Calculated properties

CoNi2Zn (P4/mmm) / PBEsol+SOC / magnetic moment 0.60 μB/atom
Sn4AtI7 (Cm) / r2SCAN / hole mass (harmonic mean over directions) 0.781 m_e
CuCoSe2 (P-4m2), on the lattice of MnCoSe2 / rVV10 / magnetic moment 0.54 μB/atom
AgCuAu2Sn2 (Immm), -1% axial strain in the [100] direction / r2SCAN / lattice constant a 3.993 Å / lattice constant b 4.233 Å / lattice constant c 13.61 Å / density 11.58 g/cm³ / mean distance to the nearest neighbour 2.746 Å / shortest distance from Cu to its first shell of neighbours 2.723 Å